DFT results

spinel CoCr2O4 [Fd-3m]
functional: PBE
remark: doubtful: it includes the strain energy of another functional's geometry
formation energy: -1.67 eV/atom
experimental value: formation enthalpy = -1432.2 kJ/mol (spinel, 298 K)